Calculated properties

With r²SCAN, we obtain for an O atom (bonded to 1 In and 2 Ga; 3.99 Å from the defect) at interstitial H (charge -1; as a hydroxyl; nearest metals Zn at 2.5 Å, Ga at 2.5 Å, Ga at 2.6 Å, Zn at 2.9 Å and Ga at 3.1 Å) in amorphous In-Ga-Zn-O (In:Ga:Zn = 1:2:1) (remark: such values missed their lab check; a learned potential made the glass; it may ionize in a larger cell; metals trap two of the electrons, and in HSE06 such forms are almost never as stable as charge +1; includes a lasting rearrangement of the glass) a ¹⁷O quadrupole coupling constant (C_Q) of -4.71 MHz and a η (EFG) of 0.65. Calculations on the transition state in the aqueous oxidation of the Si-Ge bond of Si(OH)3-GeH3 (a cluster model of SiGe) by ClO⁻ (3 further explicit waters, etchant at 1 mol/L, one-step oxidation; at this point: Si-O forms, Ge-O forms, Si-Ge breaks and O-Cl breaks) with B3LYP-D4/C-PCM yield a Si–Ge distance to the leaving group of 2.398 Å, an absolute value of the imaginary frequency of 124 cm^-1, a bond-forming Si–O distance of 2.282 Å and an entering group–reaction centre–leaving group angle of 78 degrees. With harmonic transition-state theory on r²SCAN+rVV10//rev-vdW-DF2, we obtain for the reaction CH2CN* → CHCN* + H* on Al/Ru-terminated RuAl(110) (remark: the same calculation in rev-vdW-DF2 missed its lab check on barriers; the slab's lower magnetic state isn't used) a log10 kf(200 °C) in s⁻¹ of 5.3, a log10 kf(300 °C) in s⁻¹ of 6.6, a log10 kf(400 °C) in s⁻¹ of 7.6 and a log10 kb (s⁻¹ per site, unit coverages) at 300 °C of 6.3. Calculations on an unsupported 1.11-nm-thick nanosheet with (001) faces, made of NiSi in Pnma, no. 62 (atomic layers: 16, termination: Si on Ni (both surfaces), as-cut outer layer spacing: 0.59 Å, adsorbate: F (ordered, top surface), coverage: 5.9 atoms/nm²) with PBEsol on rescaled r²SCAN geometries (remark: not checked against measurements) yield an E_ads per F atom (vs. ½ F2, negative = exothermic, ZPE excluded) of -4.42 eV. Calculations on interstitial H in zinc-blende ZnS in F-43m with G₀W₀@r²SCAN + r²SCAN relaxation energies (remark: the host's gap may be too narrow; a doubtful quasiparticle; not converged with the cell's size; not checked against measurements) yield a transition level (−/+) above Ev of 2.42 eV. Calculations on a vacuum-separated Hf0.5Zr0.5O2 (101) slab containing 6 cation planes and constructed from the tetragonal structure (space group P42/nmc) (indexed on a 3.6 × 3.6 × 5.2 Å cell, Hf and Zr in alternate planes, with 2 H2O taken up on each face, doped with 1 Sr for Hf and 1 O vacancy per 45 Å² cell, dopants in the second cation layer at the face with the higher vacuum level before doping) with r²SCAN+rVV10 (remark: not checked against measurements; includes a lasting rearrangement of the host) yield an energy of solution of rock-salt SrO with formation of monoclinic HfO2 of -0.454 eV per Sr. Calculations on wurtzite-structure GaN containing 6.25 at.% magnesium and 2.08 at.% molybdenum relative to total cations (σ = 0, Ga44Mg3MoN48 SQS (one configuration), homogeneous P reversal, wurtzite → h-BN-like → inverted wurtzite) with LDA (remark: the same calculation in r2SCAN+rVV10 missed its lab check; real films switch at far lower fields) yield an ideal coercive field from the steepest point of the switching energy profile, forward of 35.5 MV/cm and a theoretical intrinsic coercivity from the steepest slope of the polarization-reversal path, backward of 36.9 MV/cm. With r²SCAN+rVV10, we obtain for the band of the bend of OH bonded to two Zr (the 3rd highest in wavenumber of 3 such; 2 modes per cell) at the reacting site before the step O-H* + HfCl4 → O-HfCl3* + HCl on hydroxylated m-ZrO2(001) with 7.5 bridging OH/nm² (simulation cell of 1.1 nm²) (remark: such values missed their lab check in r2SCAN+rVV10; less sure, as it couples to atoms that were held) a ν̃_harm of the band's lowest-wavenumber component of 576 cm^-1 and an upper end of the band's harmonic frequency range of 593 cm^-1. Calculations on an In atom (bonded to 6 O; 2.73 Å from the defect) at interstitial H (charge +1; as a hydroxyl; nearest metals In at 2.6 Å, Ga at 2.6 Å, In at 2.7 Å, In at 2.8 Å and In at 3.5 Å) in amorphous In-Ga oxide (In:Ga = 2:1) with r²SCAN (remark: such values missed their lab check, which had only other elements; a learned potential made the glass) yield a ¹¹⁵In NMR quadrupolar coupling parameter C_Q of 283 MHz and a η (EFG) of 0.53. With r²SCAN, we obtain for interstitial H in amorphous In-Sn-Zn oxide (In:Sn:Zn = 4:1:1) (150-atom sample no. 4, Fermi level at the conduction band minimum, against ½H2) (remark: a learned potential made the glass; the activation energy is too high, to judge by measurements on In-Ga-Zn oxides) a sum of the lowest formation energy and the long-range migration barrier, charge +1 of -0.34 eV. Calculations on substitutional nitrogen on the carbon site in the vicinity of the polar-face 4H-SiC/SiO2 interface (interface 1: SiO2 on Si-face 4H-SiC(0001), depth in SiC: 6.4 Å, nearest neighbors of site: 4 Si) with HSE06 (remark: one site in one model; shallow levels aren't counted) yield a q (stable for all EF in the 4H-SiC gap) of 1 e. With r²SCAN, we obtain for a Si dangling bond (backed by three O) near the interface of SiO2 on Si0.5Ge0.5(001) strained to Si (3.6 Å into the amorphous SiO2 from interface 2, total charge 0, reaction: Si-H → bare Si + H on a nearby anion) (remark: one path at one site in one model; only H's modes are counted; the same calculation in HSE06 missed its lab check) a ΔE_ZPE‡ (forward, H) of -0.081 eV, a ZPE correction to the forward barrier (D) of -0.057 eV, a ΔZPE of the reverse barrier with hydrogen of -0.144 eV, a zero-point contribution to the barrier of the back reaction with deuterium of -0.102 eV, a ΔZPE of reaction for H of 0.064 eV and a zero-point energy contribution to ΔE of reaction, with deuterium of 0.045 eV.